Ga3AlPAs3 in Pc, neutral Ga interstitial, 32-atom cell, from the pure elements
functional: TM
remark: doubtful: it includes the strain energy of another functional's geometry
formation enthalpy: 2.19 eV

chalcostibite CuSbS₂, vanadium replacing copper, on 1 of 8 sublattice sites
functional: r2SCAN+rVV10
remark: doubtful: it includes the strain energy of another functional's geometry
substitutional energy: 0.15 eV

Ga₄CoCa in No. 63, Ge_Ga center (4-fold site), Ge doping level: 3.12%
functional: HSE12s
electronic DOS in a window of about ±0.4 eV centered on the Fermi energy: 0.371 states/eV per atom

Al₃CuY₂ in No. 156, Ni_Cu center, on 1 of 4 sublattice sites
functional: GGA-PBEsol
electronic DOS in a window of about ±0.4 eV centered on the Fermi energy: 0.589 states/eV per atom

ZrLa₂O₅ in No. 63, neutral v_O center (next to 3 La and 1 Zr), relative to the pure elements, supercell of 32 atoms
functional: r²SCAN
formation enthalpy: 6.78 eV

Cu₈AuPd₅ in No. 38
functional: GGA-PBEsol
remark: doubtful: it relaxed to a cell whose proportions differ from the given one's by over 8%
enthalpy of formation: -0.09 eV/atom

ZnTi₂Sb₃ in No. 115, neutral Zn_Sb center (5-fold site), relative to the pure elements, supercell of 24 atoms
functional: SOGGA
remark: doubtful: it includes the strain energy of another functional's geometry
formation enthalpy: 1.94 eV

L12 GaFe₃(311) slab, 6.5 Å thin film
functional: r²SCAN
average nearest-neighbor distance: 2.477 Å
slab thickness between the outermost nuclei: 5.558 Å
shortest interatomic contact: 2.445 Å

AgCd₃Pt in No. 8
functional: WC
remark: doubtful: it includes the strain energy of another functional's geometry
enthalpy of formation: -0.19 eV/atom

ordered Mg₀.₂₅Zn₀.₇₅WO₄ in No. 3, neutral Zn_W center (site 1 of 3), simulation box of 24 atoms
functional: M08-HX
remark: doubtful
calculated maximum gap around the Fermi energy: 3.430 eV

ScAl2Si in P4/mmm, In substituting for Al, 1 in 16
functional: GGA-PBEsol
substitutional energy: 0.43 eV

Cd2SnO4 in Pbam, Ge substituting for Cd, 1 in 8
functional: PET-OMat-S (machine-learned potential)
substitutional energy: 0.59 eV

K₅F₄Cl in No. 166, neutral v_Cl center, relative to the pure elements, supercell of 40 atoms
functional: r²SCAN
formation enthalpy: 4.86 eV

Ti₂Se₃(010) slab in No. 11, 3.5 Å thin film
functional: PET-OMat-S (machine-learned potential)
E_surf: 0.37 J/m^2

NiTi₅Zr₂Si₈ in No. 6, neutral Oᵢ center, simulation box of 32 atoms
functional: DFT-LDA
electronic DOS in a window of about ±0.4 eV centered on the Fermi energy: 0.490 states/eV per atom

orthorhombic NiGe(001) slab in No. 62, 5.7 Å thin film
functional: DFT-LDA
work function φ: 4.35 eV

HfNb7C6Si2 in P3m1, W substituting for Nb (site 5 of 7), 3.57% W
functional: r²SCAN
cell length a: 3.184 Å
c: 23.17 Å
change in cell volume per atom: -0.264 %

YTaN2O in Pmc21, (110) surface, 12.5 Å film
functional: HSE
electron affinity χ: 2.97 eV

AuPd₂Pt₉ in No. 123, neutral Pd_Pt center (site 1 of 4), relative to the pure elements, supercell of 24 atoms
functional: GGA-PBEsol
formation enthalpy: -0.23 eV

Au₃SnTa₁₂ in No. 202
functional: SG4
average volume per atom: 17.6 Å3/atom

Sn₂GeTe₄ in No. 2, Bi_Sn center, on 1 of 10 sublattice sites
functional: HSE03
electronic DOS in a window of about ±0.4 eV centered on the Fermi energy: 0.334 states/eV per atom

CrNb₄N₅(001) slab in No. 87, 4.3 Å thin film
functional: HSE
electronic DOS in a window of about ±0.2 eV centered on the Fermi energy: 0.220 states/eV per atom
spin polarisation near the Fermi level: -41.62 %
largest single-site spin moment (m_max): 3.213 μ_B

Zr₂Ge(100) slab in No. 139, 3.9 Å thin film
functional: r²SCAN
electronic DOS in a window of about ±0.2 eV centered on the Fermi energy: 1.271 states/eV per atom

Ni₃PtRu₃Ge₄ in No. 156
functional: r2SCAN+rVV10
electronic DOS in a window of about ±0.4 eV centered on the Fermi energy: 0.681 states/eV per atom